Task: estimate the DFT-r2SCAN result for the (11-1) surface of PrAl3(BO3)4 in C2/c (ending in O over 2 O).
Answer: E_surf 0.95 J/m2